First-principles data

CdF6Pt (#163); MACE-MPA-0 (machine-learned potential); VRH shear modulus G: 14.73 GPa; Hill-averaged Young's modulus: 38.51 GPa; stiffness matrix element C11: 42.66 GPa; stiffness matrix element C12: 21.02 GPa; stiffness matrix element C13: 29.59 GPa; stiffness matrix element C33: 66.96 GPa